formula; symmetry; system; functional; remark; result
rhombohedral Ti2Pd2Sn(0001); R-3m, #166; t_film = 9.5 Å; MACE-MPA-0 (machine-learned potential); -; specific surface energy 1.40 J m-2
Nb4ZnSi; P4/mcc; -; r2SCAN; -; "a 6.226 Å; cell parameter along the c axis 5.104 Å; density ρ 7.806 g/cc; mean NN distance 2.608 Å; shortest interatomic distance d_min 2.552 Å"
orthorhombic Hf2TiNi4Ge4; Immm, #71; neutral Hf vacancy, supercell size: 33 atoms, reference: pure elements; optB88-vdW; doubtful: it includes the strain energy of another functional's geometry; energy of formation 3.27 eV
trigonal Pt2PTe3; P-3m1, #164; -; HSE06; doubtful: it includes the strain energy of another functional's geometry; formation energy -0.39 eV atom⁻¹
monoclinic Ti2TaAl9(100); C2/m, #12; t_film = 13.7 Å; HSE06; -; calculated electronic band gap 0.00 eV
Mg6ZnAl; P-6m2; Ge substituting for Al, 1 in 6; r2SCAN+SOC; -; DOS within ~0.4 eV of EF 0.346 states/eV per atom
In2Si2TeS5; -; sheet; r2SCAN; doubtful; CBM depth below vacuum 4.42 eV
VSnS4; C2/m; sheet, 2 layers; HISS; -; net spin moment 0.17 μ_B/atom
cubic ordered Ta0.5Nb0.5W; F-43m, #216; -; HISS; -; VRH Poisson's ratio 0.396
monoclinic Sc5Co2(001); C2/c, #15; t_film = 9.5 Å; HSE06; -; DOS within ~0.2 eV of EF 0.638 states/eV per atom
monoclinic gallium(III) selenide (Ga2Se3); C2/m, #12; 2D sheet, 2-layer; r2SCAN; -; electron band mass 0.21 m_0
L12 TaCo3; Pm-3m; Hf substituting for Ta, 1 in 8; PBEsol; -; substitution energy E_sub 0.16 eV
cubic barium aluminum niobate (Ba2AlNbO6); Fm-3m, #225; Mo-for-Nb substitution, on 1 of 4 sublattice sites; optB88-vdW; -; "calculated maximum gap around the Fermi energy 2.116 eV; calculated highest occupied to lowest unoccupied eigenvalue gap 0.000 eV"
tetragonal K3InBr4(100); I4/mmm, #139; t_film = 6.5 Å; HSE03; -; calculated electronic band gap 3.72 eV
monoclinic SnSSe; C2/c, #15; 2D sheet, layer number N = 1; r2SCAN+D3(BJ); -; mh* (harmonic average over directions) 0.652 m_0
hexagonal Sr3RhIn3Sn2(10-10); P-62m, #189; t_film = 20.0 Å; HSE06; doubtful; DOS within ~0.2 eV of EF 0.538 states/eV per atom
Ca2CoCuO4; Cmmm; -; PET-OMat-S (machine-learned potential); -; Debye temperature (elastic) 444.4 K
Sr2Pd2Bi3; C2/m; (100) surface, 10.6 Å film; WC; doubtful: it includes the strain energy of another functional's geometry; specific surface energy 0.56 J m-2
cubic CoPt3; Pm-3m, #221; Ti-for-Co substitution, on 1 of 8 sublattice sites; PBEsol; -; "DOS within ~0.4 eV of EF 1.297 states/eV per atom; spin polarization near the Fermi level -41.77 %; total spin magnetic moment of the cell 19.1 μB; maximum local spin moment 1.986 μB"
antiperovskite MgCo3C; -; -; optPBE-vdW; -; "DOS within ~0.4 eV of EF 0.899 states/eV per atom; spin polarization near the Fermi level -25.19 %; maximum local spin moment 0.381 μB"
monoclinic Cd4Te2SSe; Cm, #8; -; OFR2; -; electron band mass 0.09 m_0
triclinic Fe8CoPt5Ni2; P1, #1; dopants on nearby sites; PBEsol; -; "DOS within ~0.4 eV of EF 0.892 states/eV per atom; spin polarization near the Fermi level -24.85 %; total spin magnetic moment of the cell 52.29 μB; maximum local spin moment 2.826 μB; pair binding energy (negative = bound) -0.069 eV"
ScSb5Se3Te6; P1; neutral Te vacancy (site 1 of 6), 30-atom cell; evGW0@r2SCAN; -; "calculated maximum gap around the Fermi energy 0.858 eV; calculated highest occupied to lowest unoccupied eigenvalue gap 0.858 eV"
monoclinic TiTa2Nb2(110); C2/m, #12; t_film = 4.3 Å; HISS; -; calculated electronic band gap 0.00 eV
tetragonal Ta4FeCo(100); I422, #97; t_film = 9.0 Å; HISS; -; workfunction 3.37 eV
InGa3Se3S; -; Si-for-Ga substitution (next to 1 In, 1 S and 2 Se) in a sheet, on 1 of 12 sublattice sites; HSE06; -; "calculated maximum gap around the Fermi energy 2.401 eV; calculated highest occupied to lowest unoccupied eigenvalue gap 0.000 eV"
hexagonal Y2Fe3Si(10-10); P63/mmc, #194; t_film = 13.2 Å; HSE06; doubtful; workfunction 2.79 eV
α-PbO; P4/nmm; Nb substituting for Pb, 1 in 16; LDA; doubtful: it includes the strain energy of another functional's geometry; substitution energy E_sub -0.67 eV
orthorhombic ordered Mg0.5Zn0.5O; Cmmm, #65; neutral Zn vacancy (site 2 of 2), supercell size: 24 atoms, reference: pure elements; MACE-MPA-0 (machine-learned potential); -; energy of formation 3.59 eV
hexagonal Ti2In; P63/mmc, #194; -; SevenNet-0 (machine-learned potential); -; "VRH shear modulus G 20.93 GPa; polycrystalline Young's modulus (Hill) 59.26 GPa; second-order elastic constant C11 160.9 GPa; second-order elastic constant C12 115.2 GPa; second-order elastic constant C13 86.54 GPa; second-order elastic constant C33 158.4 GPa"
cubic Nb6RhAu; Pm-3, #200; -; optB88-vdW; -; DOS within ~0.4 eV of EF 1.035 states/eV per atom
niobium gallium carbide MAX phase; P63/mmc, #194; Ge-for-C substitution, on 1 of 8 sublattice sites; r2SCAN+D3(BJ); -; substitution energy E_sub 4.21 eV